Computed values

Compound	Space group	Method	Remark	Result
Ba3SrCaO5	Cm	DFT-r2SCAN	doubtful: the cell and its end members may not have kept one structure	energy of mixing ΔE_mix (reference states: Sr4CaO5 and Ba4CaO5, both in space group I4/m) 15.76 meV/atom
CdHg3Te6Zn2	P3m1	PET-MAD-S 1.6 (machine-learned potential)	-	bulk modulus 41 GPa